Computed values

Calculations on CCCHO(a) → CCCO(a) + H(a) on the Rh(100) facet with harmonic transition-state theory on optB88-vdW//rev-vdW-DF2 (remark: the same calculation in rev-vdW-DF2 missed its lab check on barriers) yield a log10 k_fwd (s⁻¹) at 200 °C of 5.4, a log10 k_fwd (s⁻¹) at 300 °C of 7.0, a log10 k_fwd (s⁻¹) at 400 °C of 8.1 and a log10 kb (s⁻¹ per site, unit coverages) at 300 °C of 5.7.